- the aqueous equilibrium [MoO4]²⁻ + C2H5NO2 ⇌ [MoO3(C2H4NO2)(OH)]²⁻, ligand, in any protonation state: glycinate: ωB97M-V/SMD//B3LYP-D4 with 12 explicit outer waters plus a DLPNO-CCSD(T) correction found without them (remark: not checked against measurements, and ωB97M-V/SMD's mean absolute error on binding constants is 1.8 log units) logarithm of the equilibrium constant (log_10 K) at 25 °C -6.6
- In$_{2}$O$_{3}$ in the amorphous phase, O atom (bonded to 3 In; to 4 In without the defect; 3.66 Å from the defect) at interstitial H (charge +1; as a hydroxyl; nearest metals In at 2.5 Å, In at 2.6 Å, In at 2.7 Å, In at 2.7 Å and In at 2.7 Å): LAK on r²SCAN geometries (remark: such values missed their lab check; a learned potential made the glass) nuclear quadrupole coupling constant C_Q of ¹⁷O 4.96 MHz
- amorphous In-Zn mixed oxide with a molar In-to-Zn ratio of 1:2, O atom (bonded to 1 In and 3 Zn; 3.28 Å from the defect) at an O vacancy holding two H (charge 0; as two H on metals; the missing O was bonded to 4 In; nearest metals In at 2.3 Å, In at 2.6 Å, In at 2.6 Å, In at 2.8 Å and Zn at 3.0 Å): HSE06 on r²SCAN geometries (remark: such values missed their lab check; a learned potential made the glass) nuclear quadrupole coupling constant C_Q of ¹⁷O -2.39 MHz
- ZrO$_{2}$ (polar orthorhombic Pca2₁) doped with Sc on 6.25% of the cation sublattice and charge-balanced by vacancies on 1.56% of O sites, clamped to the polar phase's (001) plane at -3% biaxial strain, in its own lowest orientation, one quasi-random Zr30Sc2O63 cell: HSE06 on r²SCAN+rVV10 geometries (remark: not checked against measurements) calculated band gap (counting any defect levels) 4.96 eV
- the gas-phase dissociative ionization e⁻ + SiHI2 → SiHI + I⁺ + 2 e⁻: r²SCAN-D4//ωB97X-D3(BJ) (remark: not checked against measurements) thermochemical reaction threshold ΔE(0 K) 12.60 eV
- CH$_{2}$CHCHC* -> CHCHCHC* + H* on γ-TiAl(110) with Al termination: optB88-vdW//rev-vdW-DF2 (remark: not checked against measurements) reaction energy for separately adsorbed reactants and products -0.66 eV
- cubic yttrium oxide in No. 206, N-Hf pair (N$_\text{O}$–Hf$_\text{Y}$), charge +1, C1 symmetry, local vibrational mode: the only one, mainly a stretch of Hf-N: DFT (r2SCAN) (remark: its lab check passed, but had no case like this; may lie within the host's longitudinal optical band) ν$_{harm}$(¹⁵N) − ν$_{harm}$(¹⁴N) for isotopic substitution of the defect N -7.9 1/cm
- NH$_{3}$ adsorbed on CoSi$_{2}$(110) exposing both Co and Si atoms: rev-vdW-DF2 shortest N-Co distance (adsorbate N, surface Co) 2.08 angstrom, r(N–H) within the adsorbate 1.02 angstrom
- GeS$_{2}$ glass, one He atom, at one cell's lowest site, centred 3.29 Å from the nearest atom of the undisturbed glass, closest contact He to S 3.29 Å, at rest: r²SCAN+rVV10 (remark: a learned potential made the glass) Bader charge on He -0.01 e, largest single-atom displacement of the glass network 0.03 angstrom, strain energy E$_{strain}$ of the host glass 0.00 eV
- gas-phase reaction Al(N(CH3)2)(C2H5)2 → AlH(N(CH3)2)(C2H5) + C2H4: r²SCAN-D4//PBE0-D3(BJ) (remark: the same calculation in ωB97M-V missed its lab check) ΔH_298K of reaction 122.8 kJ mol⁻¹
- InGaZnO$_{4}$ (amorphous, low density, 5.53 g/cm³), O atom (neighbours Ga at 1.88 Å (which has 4 O), In at 2.12 Å (5 O), In at 2.18 Å (5 O); 2.89 Å from the defect) at an O vacancy (charge +2; the missing O was bonded to 3 In; nearest metals In at 2.3 Å, In at 2.4 Å, In at 3.0 Å, Ga at 3.5 Å and In at 3.6 Å), 1 eV broadening, energy scale calibrated to ZnO's measured peak: LAK with a full core hole on r²SCAN geometries (remark: such values missed their lab check; a learned potential made the glass; includes a lasting rearrangement of the glass) O K-edge absorption onset at a cross section of 0.25 Mb 531.09 eV, O K-edge XAS centroid (528–548 eV) 538.12 eV, O K-edge XAS peak position (1st of 2 peaks) 532.7 eV, energy of the 2nd of 2 maxima in the oxygen K-edge X-ray absorption spectrum 538.3 eV
- an isolated pair of neutral Mg and Sb atoms, lowest electronic state found, relative to the separate atoms: scalar-relativistic MP2 (remark: not checked against measurements) two-body interaction energy at 2 Å separation 2.549 eV, two-body interaction energy at 2.2 Å separation 0.747 eV, two-body interaction energy at 2.6 Å separation -0.189 eV
- single Cu adatom at an A-type step on Cu(111): r²SCAN+rVV10 energy at the lower step edge relative to the terrace -0.658 eV
- 4H-silicon carbide, W substitutional on Si, 4H polytype, charge -1, spin 3/2, on the hexagonal site of Si, about C3v symmetry, nucleus: C with 3 Si at 1.84 to 1.85 Å and 1 W at 2.09 Å, 2.09 Å from the atom with the most spin: hybrid DFT (HSE06) ¹³C hyperfine A-tensor eigenvalue closest to zero -7.45 MHz, ¹³C hyperfine tensor eigenvalue with the second-largest absolute value -8.47 MHz, principal ¹³C hyperfine coupling constant of largest magnitude -8.47 MHz, core contribution to A$_{iso}$(¹³C) -0.59 MHz
- Mo(PF$_{3}$)$_{4}$ adspecies on the Si termination of Mo$_{3}$Si(110): RPBE//rev-vdW-DF2 (remark: the same calculation in rev-vdW-DF2 missed its lab check) formation energy taking Mo(s), HF(g), PH$_{3}$(g) and H$_{2}$(g) as the reference states -5.28 eV
- rutile TiO$_{2}$/HfO$_{2}$ (100) superlattice, 5 and 1 cation planes in turn, stress-free, space group P2: DFT-PBEsol (remark: not checked against measurements; the rutile cell can't hold a distortion that may lower it) softest optical mode frequency at Γ (36 atoms per cell, LO-TO splitting not included) 54 1/cm, highest optical phonon frequency at q = 0 (36-atom cell, no non-analytical correction) 816 1/cm
- tetragonal zirconia, Gd substitutional on Zr: DFT (r2SCAN) (remark: this charge state isn't settled) QTAIM charge of the Gd atom with the defect in the +1 charge state 2.21 e
- Si$_{3}$N$_{4}$ glass, reaction Si-N + NH3 → Si-NH2 + H-N of one molecule with one Si-N bond, at one 1.74 Å bond picked as typical, with the attacked Si bonded to 4 N, and the leaving N to 3 Si at angles of 109° and 130° to the bond: r²SCAN+rVV10 (remark: barely checked against measurements; a learned potential made the glass; probably about 0.2 eV too low, to judge by coupled cluster on molecules; the attacked bond doesn't fully break; a higher saddle may lie on the way) relative TS energy ΔE$_{TS}$ (w.r.t. the gas-phase reactant and guest-free glass) 2.68 eV
- atomic nitrogen overlayer on the Si/Ti-terminated (131) surface of C54-phase TiSi$_{2}$ (a < b < c setting), 1.11 nm² cell: RPBE//rev-vdW-DF2 (remark: not checked against measurements; the surface itself rearranges) average formation energy per adsorbate at a coverage of 16.3 nm⁻², relative to gas-phase N$_{2}$ -0.66 eV
- gaseous InMe2(AsH3), name: (arsine)dimethylindium: ωB97M-V//ωB97X-D3(BJ) In 5p component of the MO emptied upon vertical ionization 42 %, In 5s component of the MO emptied upon vertical ionization 24 %, C 2p component of the MO emptied upon vertical ionization 15 %, H 1s component of the MO emptied upon vertical ionization 7 %, proportion of the orbital losing an electron on vertical ionization that is not described by the free atoms' occupied shells 8 %, RMS radius of the orbital vacated by vertical ionization 2.1 angstrom
- amorphous Ga-Zn mixed oxide with a molar Ga-to-Zn ratio of 1:1, Ga atom (with a share of the trapped electrons; neighbours O at 1.86, 1.87 and 2.01 Å; nearest metal Ga at 2.38 Å; 4.33 Å from the defect) at an O vacancy holding one H (charge -1; as H on metal; the missing O was bonded to 3 Ga; nearest metals Ga at 1.8 Å, Ga at 1.9 Å, Ga at 2.3 Å, Zn at 3.1 Å and Zn at 3.2 Å): HSE06 on r²SCAN geometries (remark: such values missed their lab check; a learned potential made the glass; metals trap two of the electrons, and in HSE06 such forms are almost never as stable as charge +1; the sign means little, as η is near 1) NQCC C_Q for Ga-71 30.2 MHz, η (EFG) 0.90
- amorphous oxide with a metal composition of In:Ga:Zn = 4:1:1, In atom (bonded to 5 O; 3.78 Å from the defect) at an O vacancy (charge +2; the missing O was bonded to 3 In and 1 Zn; nearest metals In at 2.3 Å, In at 2.4 Å, In at 2.4 Å, Zn at 2.7 Å and Ga at 3.6 Å): HSE06 on r²SCAN geometries (remark: such values missed their lab check, which had only other elements; a learned potential made the glass; includes a lasting rearrangement of the glass) ¹¹⁵In C_Q 308 MHz
- beta-gallium oxide in No. 12, Ni substitutional on Ga, octahedral Ga site, charge -1, 2 unpaired electrons, no free-carrier scattering, 1e20 defects/cm³, axes b < c < a: HSE06 (partly with r²SCAN force constants) + T-matrix and Boltzmann transport (remark: the same calculation in r2SCAN missed its lab check on dopants that give free carriers; the defect's scattering is probably a little low; leaves out scattering by the defect's spin or reorientation) lattice contribution to the thermal conductivity parallel to a at room temperature 12.0 W/(m·K), phonon thermal conductivity in the b direction at room temperature 19.3 W/(m·K), lattice contribution to the thermal conductivity normal to both the a and b axes at room temperature 16.2 W/(m·K)
- clean Mo(110), reaction aniline → NHPh* + H* (by N-H scission), 1.12 nm² cell, gas at 10 Pa: transition-state theory on optB88-vdW//r²SCAN+rVV10 (remark: r2SCAN+rVV10 missed its lab check on sticking probabilities; assumes that the H is carried off) log10 of the net rate per site in s⁻¹ at 150 °C, ignoring competing reactions 4.2, log10 of the net rate per site in s⁻¹ at 250 °C, ignoring competing reactions 4.4, log10 of the net rate per site in s⁻¹ at 350 °C, ignoring competing reactions 4.3, log10 of the net rate per site in s⁻¹ at 450 °C, ignoring competing reactions 4.3
- wurtzite ZnO containing 33.3 at.% magnesium relative to total cations, (0001) film at -2% biaxial strain, one quasi-random Zn32Mg16O48 cell: DFT (r2SCAN) (remark: not checked against measurements) cell parameter a 3.182 angstrom, lattice constant c 5.278 angstrom
- aqueous-phase reaction of HF$_{2}$⁻ with the hydrogen-terminated Si10 cage that cleaves the SiF-Si bond at a corner representing the (111) surface, 3 further explicit waters, etchant at 1 mol/L, associative path: ωB97M-V/SMD//B3LYP-D4 (remark: this method missed its lab check; no saddle was found, so a constrained structure stands in for it) ΔE$_{el}$(TS2, Si–Si cleavage) vs. separated reactants 18.9 kJ mol⁻¹
- layer-ordered yttrium-substituted ZrO$_{2}$ in the polar oIII phase (Pca2_1, 12.5 cat.% dopant filling consecutive cation planes in turn normal to a, compensated by V_O on 3.12% of the O sublattice), stress-free, Zr28Y4O62 cell, uniform polarization reversal through the tetragonal structure: DFT (r2SCAN) (remark: not checked against measurements; the polar phase is strongly distorted; includes an atom's hop to another site) polarization reversal barrier 16.6 meV per formula unit, ΔE between final and initial polarization states, E$_{final}$ − E$_{initial}$, with dopants kept on their original sites 0.0 meV per formula unit
- amorphous Al$_{2}$O$_{3}$ surface with an OH density of 7.2 nm⁻², W(CO)6 adsorbed on a full inhibitor layer of aniline (bound by aniline + OH* → C6H6N* + H2O; 4.5 per nm²), less one molecule per cell,, 1.11 nm² cell: transition-state theory on rev-vdW-DF2//r²SCAN+rVV10 (remark: not checked against measurements; one patch of a glass that a learned potential made; the slab has a lower form; with estimated vibrations) log10 of the molecular desorption rate constant in s⁻¹ at 150 °C 12.9
- Mo_5 on Si(111) terminated with 1 ML CH$_{3}$, counted as one CH$_{3}$ per top Si atom, lowest form found, unreacted with the surface: DFT-PBEsol (remark: the same calculation in r2SCAN+rVV10 missed its lab check; an atom lies within the surface; includes the cost of raising sunken adatoms to the surface; rests on an intact structure that is metastable against reacting with the surface) energy released per atom when isolated adatoms aggregate into the cluster (positive if exothermic) 0.22 eV
- Ru$_{2}$Si in No. 62, 0.2 at.% excess Ru: PBEsol + dilute-defect thermodynamics (remark: the same calculation in r2SCAN missed its lab check on diffusion in compounds) apparent activation energy of b-axis diffusion at 300 °C, Ru vacancy mechanism, formation plus migration 3.60 eV, apparent activation energy of b-axis diffusion at 300 °C, Si vacancy mechanism, formation plus migration 3.69 eV, Q$_{eff}$ for Ru interstitial-mediated diffusion, ∥ b, 300 °C (E$_{f}$ + E$_{m}$) 4.48 eV
- α-PbO$_{2}$-type TiO$_{2}$ co-doped with 1 Sc on Ti sites and 1 Cl on O sites in 8 formula units, lowest arrangement found, stress-free: HSE06 on r²SCAN+rVV10 geometries (remark: the same calculation in r2SCAN+rVV10 missed its lab check; these methods wrongly put other TiO2 phases below rutile; the α-PbO2-type cell's phonons weren't tested) energy relative to rutile 59.1 meV per formula unit
- Si(SiCl$_{3}$)Cl + Cl channel of gas-phase Si(SiCl$_{3}$)Cl$_{2}$ dissociation: r²SCAN-D4//ωB97X-D3(BJ) (remark: not checked against measurements) dissociation energy at 0 K 3.75 eV